Computed values

DFT (PBEsol) predicts that FeNiB in Ima2 (+2.4% biaxial strain in the (001) plane) has a V/N of 8.9 A^3/atom. MACE-MPA-0 (machine-learned potential) gives AsGaN2 in P3m1 a ΔHf of 0.15 eV atom⁻¹. PET-MAD-S 1.6+D3(BJ) (machine-learned potential) gives YSc2GaN4 in R3m an elastic modulus C44 of 106.0 GPa. DFT (r2SCAN) gives Hg2Zn3S4Se in R3m a calculated smallest direct gap of 0.170 eV. MACE-MPA-0 (machine-learned potential) predicts that BiRuO3 in R3c (+1.5% biaxial strain in the (0001) plane) has a strain-induced change in total energy of 3.875 meV/atom and an average in-plane stress (σxx + σyy)/2 (tensile > 0) of 3.224 GPa. GW (G0W0@PBE) gives MgZrO3 in P4mm a calculated smallest direct gap of 3.964 eV. DFT (r2SCAN) gives CdAlS2Cl in P2/m (at 1.5 GPa) a unit-cell edge length a of 4.253 angstrom, a unit cell dimension b of 3.432 angstrom, a cell parameter along the c axis of 7.740 angstrom, a calculated density of 3.577 g/cc, a mean NN distance of 2.430 angstrom and a shortest S–neighbor distance in the first coordination shell of 2.302 angstrom. PBE+U predicts that LaSbV2O8 in I-4m2 has a V/N of 14.9 A^3/atom. PW91 gives cubic BaF2 in Fm-3m (-2% biaxial strain in the (110) plane) a strain-induced change in total energy of 5.577 meV/atom and an average in-plane stress (σxx + σyy)/2 (tensile > 0) of -1.942 GPa. DFT (PBEsol) gives TiSnS4 in P3m1 (+1% biaxial strain in the (0001) plane) a calculated smallest direct gap of 0.485 eV. DFT (PBEsol) predicts that Sc6HgAlC2 in P4/mmm has a near-Fermi-level density of states (DOS, window half-width ≈ 0.2 eV) of 0.736 states/eV per atom. DFT (PBEsol) gives ferroelectric LiNbO3 in R3c (-1% biaxial strain in the (10-10) plane) a softest optical mode frequency at q = 0 (negative if unstable) of 149.0 cm-1, an ε∞ (isotropic average) of 5.527 and an isotropically averaged refractive index n(λ → ∞) of 2.351. As measured, unstrained LiNbO3 (R3c) has an electronic permittivity of 4.5 (single crystal, at 1060 nm, square of refractive index at 1.06 um) and a refractive index of 2.2 (average index). rev-vdW-DF2 gives W2Ti2STe7 in Cm a V/N of 25.3 A^3/atom. PET-OMat-S (machine-learned potential) gives InN (+0.75% biaxial strain in the (10-10) plane) a softest optical mode frequency at q = 0 (negative if unstable) of 85.37 cm-1. LDA (VWN) predicts that InS in P-6m2 (on the lattice of InSe) has a calculated Eg of 0.15 eV. In experiments on unstrained InS (orthorhombic, Pnnm), the band gap is 1.9 eV. DFT (r2SCAN) gives CoCu2Al6 in P-3m1 a near-Fermi-level density of states (DOS, window half-width ≈ 0.2 eV) of 0.375 states/eV per atom.